First-principles data

[GGA-PBEsol] silver lead bromide (Ag2PbBr4) [C2/m], (010) plane strained biaxially by +1.5%, remaining dimensions unchanged (remark: without LO-TO splitting): top optical phonon = 160 cm-1
[PET-MAD-S 1.6 (machine-learned potential)] Ga5Si [P-62m]: energy of formation = 0.29 eV/atom
[HSE06] trigonal BaSi2 [P-3m1], +5.4% shear strain between [0001] and [1-100]: lowest optical phonon at the zone centre (negative if imaginary) = 110.8 cm⁻¹
[DSH] potassium thallium chloride (K2TlCl3) [Immm], +1.5% isotropic strain within the (100) plane: calculated smallest direct gap = 6.662 eV
[HSE06] intermetallic LaCuGa2 [R-3m]: elastic constant C13 = 42.76 GPa, elastic constant C33 = 117.0 GPa, elastic constant C44 = 51.86 GPa, Poisson's ratio (Hill average) = 0.240, longitudinal speed of sound in a polycrystal = 4.514 km/s, transverse speed of sound in a polycrystal = 2.639 km/s
[HSE06] magnesium cadmium oxide (Mg3CdO4) [P4/nmm]: calculated band gap = 2.82 eV
[HSE06] rubidium sodium lithium telluride (Rb2NaLiTe2) [P-4m2], using the Cs2NaLiTe2 cell parameters: calculated smallest direct gap = 2.799 eV
[SCAN] francium indium telluride (FrInTe2) [P63/mmc]: calculated smallest direct gap = 0.859 eV